Computed values

Ag3B5O9 (P2_12_12_1), temperature: 450 by Boltzmann equation in r2SCAN -> directionally averaged lattice thermal conductivity κL at 450 K from the r2SCAN phonon BTE 1.19 W m-1 K-1, smallest eigenvalue of the κL tensor at 450 K (r2SCAN-BTE) 0.84 W m-1 K-1, r2SCAN Boltzmann-transport lattice thermal conductivity anisotropy (highest/lowest direction) at 450 K 1.76, r2SCAN Boltzmann-equation mean phonon linewidth relative to frequency at 450 K 6.00 %, ratio of coherence conductivity κc to total lattice thermal conductivity κL at 450 K (BTE with the r2SCAN functional) 72.60 %